First-principles data

compound & space group & case & method & bulk elastic modulus [GPa] \\
\hline
L12 PdCu3 & - & - & EAM (force field) & 123 \\
rhombohedral WNbSi2 & #166 & - & PET-OMat-S (machine-learned potential) & 161 \\
YAlN2 & P3m1 & - & PBEsol & 140 \\
tetragonal LaFePtGe2 & #119 & - & MACE-MPA-0 (machine-learned potential) & 87 \\
monoclinic SnSi4CGe4 & #8 & - & PET-MAD-S 1.6 (machine-learned potential) & 86 \\
trigonal InAl2P3 & #156 & - & PET-MAD-S 1.6 (machine-learned potential) & 74 \\
Y4PSe3 & Pm-3m & on the lattice of Y4PS3 & PET-MAD-S 1.6 (machine-learned potential) & 107 \\
In6As5Sb & P3m1 & - & PET-OMat-S (machine-learned potential) & 46 \\
orthorhombic BAlNAs & #26 & in the BAlNP lattice & PBEsol & 202 \\
tetragonal Ru2Ni3Zn & #123 & - & MACE-MPA-0 (machine-learned potential) & 211 \\
trigonal Zn2SSe & #156 & - & PET-OMat-S (machine-learned potential) & 62 \\
YAs & Fm-3m & on the lattice of YSb & PET-OMat-S (machine-learned potential) & 29 \\